Simulation summary

α-cristobalite SiO2(101) surface with 4.9 single silanol groups per nm², band of the rock of CH3 bonded to Si (mixed with the antisymmetric Si-C stretch of CH3 bonded to Si; the 2nd highest in wavenumber of 3 such; 2 modes per cell) at the reacting site before the step O-SiMe3* + MgCp2 → O-Mg(C5H5)* + Si(C5H5)Me3 (earlier: SiMe3(NMe2) binds at O-H and loses NMe2 as HNMe2), simulation cell of 1.6 nm² by r2SCAN+rVV10 (remark: not checked against measurements) → IR band intensity per simulation cell (electric field along the surface normal) 0.0 km/mol
OH/H-terminated Si(100)-(2×1) (one of each per dimer, all OH on the same side of the dimer row), band of the bend of SiH bonded to three Si (4 modes per cell) at the reacting site after the step O-H* + O-MoO2Cl* → (O)2MoO2* + HCl (earlier: MoO2Cl2 binds at O-H and loses Cl as HCl), simulation cell of 1.2 nm² by rev-vdW-DF2 (remark: not checked against measurements; the product may have lower forms) → IR band intensity per simulation cell (electric field along the surface normal) 0.7 km/mol